Task: estimate the r2SCAN+rVV10//rev-vdW-DF2 result for the reaction Pt(MeCp)(CH3)* → Pt(CH3)* + (MeCp)* on Pt(111) (remark: the same calculation in rev-vdW-DF2 missed its lab check).
Answer: forward barrier E$_a$,fwd, referenced to the adsorbed reactant 0.51 eV

Q: What does optB88-vdW//rev-vdW-DF2 give for the reaction SiClF2* → SiF2* + Cl* on Si-terminated hexagonal MoSi2(10-11) (remark: not checked against measurements)?
A: The reaction energy for separately adsorbed reactants and products is -0.55 eV.

Q: What does ωB97M-V//r2SCAN+rVV10 give for the reaction OH* + BuNH2 → C4H10N* + H2O (BuNH2 = butylamine) on methylated amorphous SiO2 (a model of SiOCH), with 2.8 Si-CH3 and 1.4 OH per nm² (1.45 nm² cell) (remark: not checked against measurements; one patch of a glass that a learned potential made; the slab may have a lower form)?
A: The reaction energy from the separated reactants to the adsorbed products is -0.30 eV, the ΔE, separated reactants → separated products is 0.09 eV and the desorption energy of the gaseous by-product is 0.39 eV.

Q: What does DD-r2SCAN give for a B–P defect pair (B$_{Si}$–P$_{Si}$) in 3C-SiC (lowest-energy configuration for each charge state) (remark: not checked against measurements)?
A: The algebraically smallest eigenvalue of P$_{ij}$, the elastic dipole tensor, in the 0 charge state (positive if the crystal expands) is -13.2 eV, the P$_2$ (q = 0), elastic dipole tensor eigenvalue with P$_1$ ≤ P$_2$ ≤ P$_3$ (positive for expansion) is -13.1 eV and the P$_1$ in the 0 charge state (elastic dipole principal values ordered P$_1$ ≥ P$_2$ ≥ P$_3$, positive for dilatation of the crystal) is -12.6 eV.

Q: What does transition-state theory on PBEsol with r2SCAN+rVV10's prefactor give for an isolated Ag adatom on Cl-terminated Si(100)-(2×1) (one Cl per dimer atom) (remark: the same calculation in r2SCAN+rVV10 missed its lab check on barriers; only a scale, as the barrier is under 3 kT)?
A: The single-path hopping rate in the most favorable direction at 400 °C is 6.6e+10 s⁻¹.

Q: What does r2SCAN+rVV10 give for an isolated slab with 5 metal-atom layers built from bulk ferroelectric Pca21 HfO$_2$ in the (111) orientation (polar c axis, 1 O replaced by N on the positive surface and 1 by F on the negative surface per 45 Å² cell) (remark: not checked against measurements)?
A: The percent change in the distance between cation planes 1 and 2 with respect to the bulk (counting from the positively polarized surface) is -1.3 %, the percent change in the distance between cation planes 2 and 3 with respect to the bulk (counting from the positively polarized surface) is 0.3 %, the percent change in the distance between cation planes 3 and 4 with respect to the bulk (counting from the positively polarized surface) is 0.2 % and the percent change in the distance between cation planes 4 and 5 with respect to the bulk (counting from the positively polarized surface) is -0.4 %.

Q: What does PBE0-D3(BJ)//ωB97X-D3(BJ) give for the electron-impact fragmentation of SiH(NH$_2$)$_2$ gas into the positive ion SiH(NH$_2$)⁺ and the negative ion NH$_2$⁻ (remark: not checked against measurements)?
A: The thermochemical threshold E$_{th}$(0 K) is 10.66 eV.

Q: What does r2SCAN ΔSCF on r2SCAN+rVV10 geometries give for an Al atom (bonded to 3 Br) of gaseous aluminium tribromide (AlBr3) (isolated molecule) (remark: its lab check passed, but lacked some of these elements; its calibration, in a metal, may not carry over)?
A: The E$_B$(Al 2p3/2) (E$_{vac}$ = 0, calibrated to one experimental line) is 82.27 eV.